Simulation summary

formula & case & theory & remark & result \\
\hline
reaction Rh(hfac)(CO)2* → Rh(CO)2* + hfac* on Rh(211) precovered with 5.6 Al per nm² & 1.78 nm² cell, hfac: hexafluoroacetylacetonate & RPBE//rev-vdW-DF2 & DFT didn't follow the whole path & energy of the transition state relative to the gas-phase reactant -0.62 eV \\
the reaction Ru(dmpd)2* → Ru(dmpd)* + dmpd* on Ru(10-15) precovered with 1.2 dmpd per nm² & 1.69 nm² cell, dmpd: 2,4-dimethylpentadienyl & r2SCAN+rVV10//rev-vdW-DF2 & the same calculation in rev-vdW-DF2 missed its lab check on clean surfaces' barriers; a lower path may have been missed; the saddle is mainly another motion than the bond's breaking; DFT didn't follow the whole path & energy of the transition state relative to the gas-phase reactant -3.30 eV \\
transfer of one chlorine atom from SiCl4* to the surface, leaving SiCl3*, on NiSi(111) (Ni/Si-terminated, 6.9 preadsorbed CO/nm²) & supercell area of 1.16 nm² & RPBE//rev-vdW-DF2 & the surface itself rearranges & energy of the transition state relative to the gas-phase reactant 2.94 eV; energy of the transition state less that on the clean surface, both relative to the gas 1.90 eV \\
reaction Ni(CH2CHCH2)(Cp)* → Ni(cyclo[CCHCHCHCH])(CH2CHCH2)* + H* on Al/Ni-terminated NiAl(110) precovered with 3.0 (Cp) per nm² & supercell area of 1.64 nm² & RPBE//rev-vdW-DF2 & - & energy of the transition state relative to the gas-phase reactant 2.94 eV \\
reaction Ru(acac)2(CO)2* → Ru(acac)2(CO)* + CO* on Al-terminated RuAl(100) precovered with 1.9 acac per nm² & 1.61 nm² cell, acac: acetylacetonate & RPBE//rev-vdW-DF2 & any barrier to entering the layer is left out & energy of the transition state relative to the gas-phase reactant 1.11 eV \\
H2O2(ads) → 2 OH(ads) on Ir(111) with 9.7 preadsorbed O atoms per nm² & supercell area of 1.03 nm² & RPBE//rev-vdW-DF2 & a structure isn't fully relaxed; the layer rearranges into a higher form than its reference, and a lower one may exist; the search may have missed a lower arrangement of the layer; any barrier to entering the layer is left out & energy of the transition state relative to the gas-phase reactant 0.58 eV \\
the reaction SiH3N(CH3)2* → SiH2N(CH3)2* + H* on Si-terminated C54-TiSi2(111) precovered with 3.9 (Cp) per nm² & 1.82 nm² cell & rev-vdW-DF2 & this method missed its lab check on clean surfaces' barriers; the layer has a lower arrangement that the search missed; getting through the layer probably has a higher barrier & energy of the transition state relative to the gas-phase reactant 0.19 eV \\
the reaction Si3H8* → SiH3SiHSiH3* + H* on Si-terminated tetragonal MoSi2(112) precovered with 6.5 Br per nm² & 1.24 nm² cell & optB88-vdW//rev-vdW-DF2 & the same calculation in rev-vdW-DF2 missed its lab check on clean surfaces' barriers; the layer has a lower arrangement that the search missed; the surface itself rearranges; the layer rearranges into a higher form than its reference, and a lower one may exist & energy of the transition state relative to the gas-phase reactant 0.70 eV; energy of the transition state less that on the clean surface, both relative to the gas 0.88 eV \\
reaction Si2Cl6* → 2 SiCl3* on Ni-terminated δ-Ni2Si(100) (axes b < a < c) precovered with 3.8 Cl per nm² & supercell area of 1.05 nm² & r2SCAN+rVV10//rev-vdW-DF2 & the same calculation in rev-vdW-DF2 missed its lab check on clean surfaces' barriers; the barrier may be too high, as the path starts above the reactants' lowest state; the surface itself rearranges; the layer rearranges into a higher form than its reference, and a lower one may exist; any barrier to entering the layer is left out; only an estimate, as no saddle converged & energy of the transition state relative to the gas-phase reactant -1.03 eV \\